DFT results

DFT-HSE06 run on HfIn7Bi8 (C2), close pair (remark: doubtful: it includes the strain energy of another functional's geometry) finished: energy of the pair relative to the two isolated defects = 0.309 eV
DFT-r2SCAN run on HfTi5N5 (C2/m), Nb substituting for Hf, 1 in 4 (remark: doubtful) finished: substitutional energy = 1.31 eV
DFT-PBEsol run on KInS (Cmcm), As substituting for S, 1 in 12 finished: computed HOMO-LUMO gap = 0.000 eV
DFT-PBEsol run on hexagonal ZrNi₂Si (#194) finished: lowest zone-center optical phonon frequency (negative if imaginary) = 136.2 cm^-1